Simulation summary

crystal, case, functional, remark, E_vac − E_VBM [eV]
WSTe, freestanding sheet, DFT (PBE), doubtful, 3.88
Au2SO4, sheet, HSE03, -, 6.47